Computed values

According to r2SCAN, NiAl (#221) (under uniaxial strain perpendicular to (100), in-plane lattice parameters fixed) (remark: run without spin, though a magnetic state lies lower at the highest stress; past the first instability in r2SCAN) has a length of the most stretched Ni–Ni bond at 21% tensile strain of 3.461 Å, a length of the most stretched Ni–Ni bond at 24% tensile strain of 3.547 Å, a length of the most stretched Ni–Ni bond at 27% tensile strain of 3.633 Å, a length of the most stretched Ni–Ni bond at 30% tensile strain of 3.719 Å, a length of the most stretched Ni–Ni bond at 33% tensile strain of 3.804 Å and a length of the most stretched Ni–Ni bond at 36% tensile strain of 3.890 Å.